| crystal | symmetry | system | theory | remark | net spin moment [μ_B/atom] | measured |
|---|---|---|---|---|---|---|
| FePd3 | #59 | (100) face, 6.7 Å film | PBE | - | 1.05 | - |
| Ni3LiNa2O6 | #2 | (001) face, 6.2 Å film | PBE | - | 0.25 | - |
| L10 NiPd | - | (110) face, 7.5 Å film | PBEsol | - | 0.57 | - |
| Ni | Fm-3m | - | PBEsol | doubtful | 0.59 | saturation moment per atom = 0.606 μB (extrapolated to 0 K) |
| AlCuCo | - | film, in (100) orientation,, about 7 Å thick, with In for the outermost Al | vdW-DF | - | 0.17 | - |
| WZrC2 | - | film, in (11-20) orientation,, about 9 Å thick (on the ordered crystal's own axes), with Ti for the outermost W | PBEsol | - | 0.01 | - |
| elemental silver (Ag) | - | film, in (001) orientation,, about 8 Å thick, with Co for the outermost Ag | WC | - | 0.95 | - |
| GdYBr6 | C2 | sheet, 2 layers | PBE+D3(BJ) | - | 0.88 | - |
| Bi2MnTe4 | #166 | ultrathin sheet, 2 layers | PBE+U | - | 0.71 | - |
| gadolinium mononitride (GdN) | - | film, in (001) orientation,, about 10 Å thick, with Y for the outermost Gd | PBE | - | 1.75 | - |
| NaCrSSe | R3m | (11-20) surface, 7.4 Å film | LDA | - | 0.75 | - |
| trirutile iron tellurate | - | (001) face, 9.0 Å film | PBE | not the ground state | 0.89 | - |
| Sr2FeO3Cl | P4/nmm | (100) surface, 9.7 Å film | r2SCAN | not the ground state | 0.67 | - |
| LiFeVO4 | Cmcm | - | LDA | - | 0.57 | - |
| cobalt disilicide (CoSi2) | - | film, in (111) orientation,, about 9 Å thick, with Fe for the outermost Si | optB88-vdW | - | 0.68 | - |
| Ni3In | Pm-3m | - | RPBE | - | 0.18 | - |
| Co2Rh | #164 | (10-10) face, 6.8 Å film | PBE | - | 1.44 | - |
| Ni3Pd | #11 | (010) face, 3.6 Å film | PBEsol | - | 0.65 | - |
| OsNbLi2O6 | #148 | - | PBEsol | - | 0.18 | - |
| Fe2SeTe | #59 | (100) face, 5.8 Å film | PBEsol | - | 0.80 | - |
| CoMoSi | #216 | (110) face, 7.8 Å film | r2SCAN | - | 0.00 | - |
| FeCo2Ni | I-4m2 | (100) surface, 3.5 Å film | WC | - | 1.81 | - |
| Co2RhRu2 | #160 | (11-20) face, 7.8 Å film | r2SCAN | - | 0.94 | - |
| Pd3Gd | #221 | (111) face, 9.4 Å film | PBE | - | 1.80 | - |